Task: estimate the AM05 result for cubic Ca3GeO5 (#215).
Answer: volume per atom 14.4 Å³/atom

Task: estimate the PET-OMat-S (machine-learned potential) result for tetragonal Ni6CuAgGa4 (#139) (remark: doubtful: it relaxed to a cell whose proportions differ from the given one's by over 8%).
Answer: elastic constant C11 236.1 GPa, elastic constant C12 59.38 GPa, elastic constant C13 145.0 GPa, elastic constant C33 156.2 GPa and elastic constant C44 78.54 GPa

Task: estimate the PBE0 result for indium nitride (shear strain of +4.5% between the [11-20] and [1-100] directions).
Answer: E_strain 6.110 meV/atom and τ 2.864 GPa

Q: What does PBEsol give for tetragonal Sr4PbO5 (#139)?
A: The direction-averaged hole mass m_h (harmonic mean) is 0.235 m_e.

Task: estimate the MVS result for hexagonal Sc3Ti3FeBiSb (#190).
Answer: magnetization M 0.33 Bohr magnetons per atom

Q: What does r²SCAN give for orthorhombic Ta3NbW2Ag2 (#25) (under 3 GPa)?
A: The volume per atom is 17.1 Å³/atom.

Task: estimate the HSE06 result for anti-K2NiF4-type Ca4As2O ((100) in-plane biaxial strain of -1.5%).
Answer: volume per atom 22.2 Å³/atom

Task: estimate the BEEF-vdW result for tetragonal Cu3NS4 (#121).
Answer: formation enthalpy 0.22 eV atom⁻¹

Q: What does PBEsol give for orthorhombic YAuOS (#67) ((001) in-plane biaxial strain of +2%)?
A: The E_strain is 6.396 meV/atom and the mean in-plane normal stress in the tension-positive convention is 2.955 GPa.

Q: What does r²SCAN give for rhombohedral MoPt3 (#166)?
A: The lattice parameter a is 2.775 Å, the cell length c is 27.51 Å, the density is 18.50 g/cm³ and the average nearest-neighbor distance ⟨d_NN⟩ is 2.738 Å.

Q: What does DD-RSH-CAM give for tI16-B2CO?
A: The theoretical minimum direct energy gap is 5.765 eV.

Q: What does PBEsol give for monoclinic MgZrSi2O7 (#5)?
A: The electron effective mass is 1.22 m_e.